DFT results

[r2SCAN on r2SCAN+rVV10 geometries] pristine α-Al2O3(0001), surface Al atom (bonded to 3 O, and to C of the adsorbate; 0.4 Å above the adsorbate-free surface's top heavy atom) beside intact adsorbed CH2, surface coverage 0.73 nm⁻²: net Bader charge of the aluminum atom in the ground state = 2.41 e, final-state partial charge on Al from Bader analysis, including the charge of the core hole = 2.75 e